Computed values

Crystal, Functional, Remark, Structural energy difference relative to the P21/c form [meV atom⁻¹]
rutile hafnia, MS2, doubtful: it includes the strain energy of another functional's geometry, 52.05